DFT results

Calculations on ordered Al₀.₂₅In₀.₅Ga₀.₂₅N (space group I4̄, #82) with DFT (r2SCAN) yield a V/N of 13.0 Å^3/atom.

Calculations on Cd2Sn3O8 (space group C2/m) with DFT (r2SCAN) yield a computed band gap of 1.83 eV.